Within r2SCAN, RbPaN2 (No. 166) is found to have an energy offset between the first and second valence bands of 0.10 eV. Within r2SCAN+rVV10, ordered Hg0.75Cd0.25Cl2 (No. 166) is found to have an energy offset between the first and second valence bands of 0.00 eV. K2HgBr2Cl2 (No. 55) was studied in r2SCAN+rVV10, where its energy offset between the first and second valence bands equals 0.00 eV. Within r2SCAN, TlAg2ScF6 (No. 148) is found to have an energy offset between the first and second valence bands of 0.00 eV.